DFT (LDA) predicts that Cs2 H6 Si1 (space group #225) has a formation energy of -0.4 eV per atom.
BEEF-vdW predicts that Al1 In1 Sn2 (space group #123) has a formation energy of 0.1 eV per atom.
r²SCAN+SOC predicts that Au1 C4 N4 Na3 (space group #161) has a formation energy of -0.2 eV per atom.
optB88-vdW predicts that Al2 La1 Pd5 (space group #139) (remark: doubtful: it includes the strain energy of another functional's geometry) has a formation energy of -0.9 eV per atom.
r²SCAN+SOC predicts that Cu2 Zn1 Zr1 (space group #225) has a formation energy of -0.2 eV per atom.
DFT (r2SCAN) gives ZrTaSi (space group I4/mmm) a formation energy of -0.8 eV per atom.
DFT-PBEsol gives Ca5 Nb1 O6 (space group #12) a formation energy of -2.7 eV per atom.
DFT-PBEsol predicts that Cu1 Ni4 Y1 (space group #216) has a formation energy of -0.3 eV per atom.